First-principles data

Ga2SeS2 (space group #109) was studied in r2SCAN+rVV10, where its shear modulus equals 22.9 GPa, its Young's modulus equals 55.9 GPa, its Poisson ratio equals 0.22, its density equals 3.86 g/cm³, its hydrostatic bulk modulus equals 32.8 GPa and its universal anisotropy index equals 0.55.

Within r²SCAN, YScTeS (space group #160) is found to have a shear modulus of 50.4 GPa, a Young's modulus of 125 GPa, a Poisson ratio of 0.24, a density of 5.28 g/cm³, a hydrostatic bulk modulus of 80.4 GPa and a universal anisotropy index of 0.25.

Hf8Pd3In (space group #123) was studied in r²SCAN, where its shear modulus equals 51.5 GPa, its Young's modulus equals 137 GPa, its Poisson ratio equals 0.33, its density equals 12.9 g/cm³, its hydrostatic bulk modulus equals 130 GPa and its universal anisotropy index equals 1.9.

TiRhPdSn (space group I-4m2) was studied in r²SCAN, where its shear modulus equals 54.4 GPa, its Young's modulus equals 148 GPa, its Poisson ratio equals 0.36, its density equals 9.77 g/cm³, its hydrostatic bulk modulus equals 177 GPa and its universal anisotropy index equals 0.49.

V6CrMn (space group Amm2) was studied in r²SCAN, where its shear modulus equals 56.1 GPa, its Young's modulus equals 141 GPa, its Poisson ratio equals 0.26, its density equals 6.61 g/cm³, its hydrostatic bulk modulus equals 94.1 GPa and its universal anisotropy index equals 1.1.

Within r2SCAN+rVV10, C5H4BrCl2CuN (space group #15) is found to have a shear modulus of 3.7 GPa, a Young's modulus of 10.2 GPa, a Poisson ratio of 0.38, a density of 2.36 g/cm³, a hydrostatic bulk modulus of 13.5 GPa and a universal anisotropy index of 8.5.

Within r²SCAN, Ba3O2S (space group P-3m1) is found to have a shear modulus of 29.7 GPa, a Young's modulus of 76.8 GPa, a Poisson ratio of 0.29, a density of 5.33 g/cm³, a hydrostatic bulk modulus of 61.3 GPa and a universal anisotropy index of 0.16.

LuNiGa2 (space group #63) was studied in r²SCAN, where its shear modulus equals 65.2 GPa, its Young's modulus equals 164 GPa, its Poisson ratio equals 0.26, its density equals 9.55 g/cm³, its hydrostatic bulk modulus equals 110 GPa and its universal anisotropy index equals 0.63.

Within r²SCAN, Gd4Cu2O (space group #139) is found to have a shear modulus of 26.4 GPa, a Young's modulus of 70.5 GPa, a Poisson ratio of 0.34, a density of 8.26 g/cm³, a hydrostatic bulk modulus of 72.2 GPa and a universal anisotropy index of 0.28.

Cs3SbO3 (space group #198) was studied in r2SCAN+rVV10, where its shear modulus equals 8.2 GPa, its Young's modulus equals 22.0 GPa, its Poisson ratio equals 0.34, its density equals 5.05 g/cm³, its hydrostatic bulk modulus equals 22.7 GPa and its universal anisotropy index equals 1.3.

Within r²SCAN, Dy2B4C (space group #71) is found to have a shear modulus of 134 GPa, a Young's modulus of 319 GPa, a Poisson ratio of 0.19, a density of 7.79 g/cm³, a hydrostatic bulk modulus of 169 GPa and a universal anisotropy index of 0.52.

WMo4Al (space group C2/m) was studied in r²SCAN, where its shear modulus equals 117 GPa, its Young's modulus equals 302 GPa, its Poisson ratio equals 0.29, its density equals 10.6 g/cm³, its hydrostatic bulk modulus equals 243 GPa and its universal anisotropy index equals 0.03.